DFT results

orthorhombic ThTiB$_{4}$ (Cmmm, No. 65)
functional: BLYP
near-Fermi-level density of states (DOS, window half-width ≈ 0.4 eV): 0.339 states/eV per atom

Hf1 Mo2 S8 W1 (P-6m2, no. 187)
functional: r²SCAN
near-Fermi-level density of states (DOS, window half-width ≈ 0.4 eV): 0.108 states/eV per atom

CuMgO2 (P3m1), P3m1 ordering, 25% unlike pairs
functional: PBE+U
near-Fermi-level density of states (DOS, window half-width ≈ 0.4 eV): 0.192 states/eV per atom
spin polarisation near the Fermi level: -71.43 %
highest spin moment of any atom: 0.794 Bohr magnetons

trigonal Ti$_{3}$Nb$_{3}$Al$_{2}$C$_{4}$ (P-3m1, No. 164), +2% (0001) biaxial strain, out-of-plane dimension fixed
functional: GGA-PBE
near-Fermi-level density of states (DOS, window half-width ≈ 0.4 eV): 0.341 states/eV per atom

trigonal Ti$_{4}$S$_{5}$Se$_{3}$ (P3m1, No. 156), P3m1 site ordering, fraction of unlike pairs = 25%
functional: rev-vdW-DF2
near-Fermi-level density of states (DOS, window half-width ≈ 0.4 eV): 0.438 states/eV per atom

orthorhombic Fe$_{3}$Co$_{4}$PtPd$_{4}$ (Pmm2, No. 25)
functional: r²SCAN
near-Fermi-level density of states (DOS, window half-width ≈ 0.4 eV): 0.603 states/eV per atom
spin polarisation near the Fermi level: -50.78 %
highest spin moment of any atom: 3.262 Bohr magnetons

monoclinic Fe$_{3}$Co$_{3}$Pd$_{2}$Ni$_{4}$ (Cm, No. 8), uniaxial strain ∥ [100]: +3.6%
functional: GGA-PBEsol
near-Fermi-level density of states (DOS, window half-width ≈ 0.4 eV): 1.141 states/eV per atom
spin polarisation near the Fermi level: -59.72 %
highest spin moment of any atom: 2.610 Bohr magnetons
elastic strain energy: 9.709 meV/atom
uniaxial normal stress (compression negative): 7.585 GPa

trigonal Hf$_{2}$Si$_{4}$C$_{3}$Ge$_{3}$ (P3m1, No. 156)
functional: LAK
near-Fermi-level density of states (DOS, window half-width ≈ 0.4 eV): 0.344 states/eV per atom

monoclinic WMo$_{7}$N$_{8}$ (P2/m, No. 10), uniaxial strain ∥ [100]: +2%
functional: r²SCAN
near-Fermi-level density of states (DOS, window half-width ≈ 0.4 eV): 0.389 states/eV per atom

Th2Zn17-type Th$_{2}$Co$_{17}$
functional: r²SCAN
near-Fermi-level density of states (DOS, window half-width ≈ 0.4 eV): 0.971 states/eV per atom
spin polarisation near the Fermi level: -66.14 %
highest spin moment of any atom: 1.877 Bohr magnetons

monoclinic Hf$_{5}$N$_{5}$O$_{2}$ (C2/m, No. 12), uniaxial ε_[010] = -1.5%, ε$_{⊥}$ = 0
functional: r²SCAN
near-Fermi-level density of states (DOS, window half-width ≈ 0.4 eV): 0.094 states/eV per atom
elastic strain energy: 5.058 meV/atom
uniaxial normal stress (compression negative): -9.213 GPa

orthorhombic Ge$_{2}$BiSb$_{3}$Te$_{8}$ (C222, No. 21)
functional: revPBE
near-Fermi-level density of states (DOS, window half-width ≈ 0.4 eV): 0.359 states/eV per atom